Calculated properties

Q: What does PBEsol give for NaCd2InS4 (I-42m)?
A: The hole effective mass (harmonic mean over directions) is 0.441 m_e, the arithmetic mean of the Voigt and Reuss shear moduli is 13.14 GPa, the Young's modulus (Voigt–Reuss–Hill average) is 36.15 GPa, the c$_{11}$ is 61.78 GPa and the c$_{12}$ is 43.27 GPa.

Task: estimate the LDA result for Hf2ZrTiPt4S16 (C2/m).
Answer: hole effective mass (harmonic mean over directions) 0.675 m_e